Compound & Space group & Theory & Result \\
\hline
Sr$_{3}$CaO$_{4}$ (strontium calcium oxide) & Cmmm & r²SCAN+rVV10 & magnetic moment 0.00 μ_B/atom \\
AlSbB$_{2}$O$_{6}$ & R$\bar{3}$ & DFT-r2SCAN & high-frequency dielectric constant 4.14; lowest optical phonon frequency ω$_{opt}$(Γ) 122 cm⁻¹; wavenumber of the highest vibrational mode at the Brillouin zone center with TO–LO splitting 1384 cm⁻¹ \\